Sr₁₀Ca₂Ga₄Al₁₀O₃₂Te (I4̄) by r²SCAN -> computed bandgap 1.94 eV
Cu3AlSiSe5 (Cc) by HSE -> computed bandgap 0.62 eV
Al₁₆Sb₁₉ (R3) by HSE -> computed bandgap 1.21 eV
double perovskite La₂MgZrO₆ by HSE -> computed bandgap 5.98 eV
TlBa₂F₇ (P2₁2₁2₁) by HSE -> computed bandgap 5.67 eV
NaNi2Al2Ge2SbO12 (R3) by r²SCAN+U -> computed bandgap 2.40 eV
CsKAu₂ (Pmmn) by r²SCAN+rVV10 -> computed bandgap 0.26 eV
Li₂LuYTe₄ (P2/m) by r²SCAN+rVV10 -> computed bandgap 0.75 eV
GeSi9 (R-3m) by HSE06+D3 -> computed bandgap 0.77 eV
SnGe₅ (P1̄) by HSE -> computed bandgap 0.46 eV
Ag₂MgGeO₄ (P2/m) by HSE -> computed bandgap 2.13 eV
BaSrH₄ (P4/mmm) by HSE -> computed bandgap 1.70 eV
Na5CuHf3Te3O18 (P-1) by HSE -> computed bandgap 2.28 eV
CsMg₂RhTa₃O₁₁(OH) (P1̄) by HSE -> computed bandgap 3.96 eV
GdAsO₃ (Pnma) by r²SCAN -> computed bandgap 2.83 eV
Cs₆OTe (R3̄m) by r²SCAN+rVV10 -> computed bandgap 0.00 eV
Ba24Zr3RuO31S (Pmm2) by HSE -> computed bandgap 2.33 eV
ZrNb₂Cl₆ (P1̄) by G0W0 with spin-orbit coupling -> computed bandgap 1.89 eV
Zr₂ZnN (P6₃/mmc) by r²SCAN -> computed bandgap 0.00 eV
monoclinic gallium sesquiselenide by HSE -> computed bandgap 2.14 eV [observed: band gap = 2.04 eV (β, 77 K, indirect, electroabsorption)]
YCuSe₂ (P3m1) by an optimally tuned hybrid with spin-orbit coupling -> computed bandgap 2.24 eV
LiCd2Zn2AlS6 (P21) by HSE -> computed bandgap 3.38 eV
Bi2O2Se (I4/mmm) by DD-r²SCANH with spin-orbit coupling -> computed bandgap 0.96 eV
OsSi₂P₄ (Cc) by an optimally tuned hybrid with spin-orbit coupling -> computed bandgap 1.28 eV